First-principles data

When cubic Na6GeI8 [Fm-3m] is calculated with r2SCAN+rVV10, the formation energy per atom is -1.23 eV per atom.
When Li2NdErSe4 [P2/m] is calculated with DFT (r2SCAN), the formation energy per atom is -1.93 eV per atom.
We ran DFT (r2SCAN) on Y3Co2 [Pnnm] and found that its formation energy per atom is -0.04 eV per atom.
We ran r2SCAN+U on cubic K3CrF6 [Fm-3m] and found that its formation energy per atom is -3.10 eV per atom. Experiment gives K3CrF6 (phase not stated) a formation enthalpy of -2977 kJ/mol.
When orthorhombic SrGa2AlGe [Imm2] is calculated with DFT (r2SCAN), the formation energy per atom is -0.38 eV per atom.
We ran r2SCAN+rVV10 on Cd3GeBr8 [R-3m] and found that its formation energy per atom is -0.92 eV per atom.
We ran DFT (r2SCAN) on orthorhombic Ta2Co3 [Fdd2] and found that its formation energy per atom is -0.05 eV per atom.
When monoclinic Tl2Cr3S6 [C2/m] is calculated with DFT (r2SCAN), the formation energy per atom is -0.85 eV per atom.